ωB97M-V/SMD//B3LYP-D4 gives the second intermediate in the aqueous cleavage of the Al-O bond of Al(OH)2(H2O)-OSi(OH)3 (a cluster model of a silicate of Al) by HF2⁻ with NH4⁺ (3 further explicit waters, etchant at 1 mol/L, its parts already together, a path on which the metal first binds the new group; at this point: with the bond whole and a new group other than water on the metal) a bond order (Wiberg) of the Al–O linkage to the departing fragment of 0.59, a central Al atomic charge (IAO) of 1.61 e and an intrinsic atomic orbital (IAO) charge of the departing oxygen of -1.07 e.
ωB97M-V/SMD//B3LYP-D4 gives the first transition state in the aqueous cleavage of the Al-O bond of Al(OH)2(H2O)-OSi(OH)3 (a cluster model of a silicate of Al) by HF2⁻ (3 further explicit waters, etchant at 1 mol/L, a path on which the metal first binds the new group; at this point: Al-F forms and H transfer) a bond order (Wiberg) of the Al–O linkage to the departing fragment of 0.58, a central Al atomic charge (IAO) of 1.52 e, an intrinsic atomic orbital (IAO) charge of the departing oxygen of -1.07 e and a Wiberg index for the partially formed Al-F bond of 0.12.
ωB97M-V/SMD//B3LYP-D4 predicts that the first intermediate in the aqueous cleavage of the Al-O bond of Al(OH)2(H2O)-OAl(OH)2(H2O) (a cluster model of Al2O3) by H2O2 (keeping its O-O bond) (3 further explicit waters, etchant at 1 mol/L, a path on which the metal first binds the new group; at this point: with the bond whole and a new group other than water on the metal) has a bond order (Wiberg) of the Al–O linkage to the departing fragment of 0.44, a central Al atomic charge (IAO) of 1.50 e and an intrinsic atomic orbital (IAO) charge of the departing oxygen of -0.92 e.
ωB97M-V/SMD//B3LYP-D4 predicts that the second transition state in the aqueous cleavage of the Al-O bond of Al(OH)2(H2O)-OSi(OH)3 (a cluster model of a silicate of Al) by H2O2 (keeping its O-O bond) (3 further explicit waters, etchant at 1 mol/L, a path on which the metal first binds the new group; at this point: H transfer) has a bond order (Wiberg) of the Al–O linkage to the departing fragment of 0.58, a central Al atomic charge (IAO) of 1.54 e and an intrinsic atomic orbital (IAO) charge of the departing oxygen of -1.07 e.